Computed values

Crystal & Space group & Case & Method & Remark & Total spin magnetic moment of the cell [Bohr magnetons] & Maximum atom-resolved spin moment [Bohr magnetons] \\
\hline
Al10Ge2O19 & Cmc21 & P substituting for O (site 15 of 15), 1 in 38 & r²SCAN+D3(BJ) & - & 1 & 0.398 \\
As$_{2}$Cd & I4$_{1}$22, No. 98 & Cd-site Ta, 1 in 8 & r²SCAN & doubtful: the moment doesn't fit the electron count, so bands are partly filled on this k-mesh & 1.148 & 0.733 \\
Ca3NSb & P63/mmc & Si substituting for Sb, 1 in 6 & r²SCAN & doubtful & 0.111 & 0.015 \\
W3VS7Se & P3m1 & neutral W vacancy (site 3 of 3), 36-atom cell & HISS & - & 4.054 & 1.189 \\